Simulation summary

At the HSE06 level, In$_{9}$Er$_{7}$O$_{24}$ (R-3) (remark: 4f levels left out) shows a computed smallest direct gap of 3.59 eV and a computed band gap including spin-orbit coupling of 3.52 eV.

According to HSE06, LaAlN2 (I-42d) has a computed smallest direct gap of 3.43 eV, a computed band gap including spin-orbit coupling of 3.19 eV, a theoretical density of 5.76 g/cc and an energy above the convex hull of competing phases of 179 meV/atom.

At the HSE06 level, BaZn2P2 (I4/mmm) shows a computed smallest direct gap of 0.98 eV, a theoretical density of 5.10 g/cc and an energy above the convex hull of competing phases of 23 meV/atom.

According to HSE06, BiAgNa$_{2}$ (Cmcm) has a computed smallest direct gap of 1.02 eV.